Calculated properties

compound	symmetry	case	method	remark	result
NiSi2	Fm-3m	Co migration by the vacancy mechanism, on Ni's site, paired with a vacancy of Ni	r2SCAN	this method missed its lab check; an upper bound	Q at fixed vacancy concentration 4.05 eV
transition state of nitrogen in-diffusion at the aluminum-terminated NiAl(100) surface	-	between the most stable absorbed states of N at depths ≤ 2.15 Å and 2.15–4.3 Å, at 1.5 atoms/nm²	rev-vdW-DF2	run without spin, though it may be magnetic	vibrational wavenumber of N in the frozen host (lower of two modes normal to the path) 551 cm⁻¹; upper transverse-mode frequency of nitrogen in the rigid-lattice approximation 737 cm⁻¹